Calculated properties

PBE (five facets) predicts that TiOs (B2) with the Os-richness parameter set to 1 has a percentage of {100} facets of 8.33 % and a mean work function ⟨φ⟩ of 4.03 eV.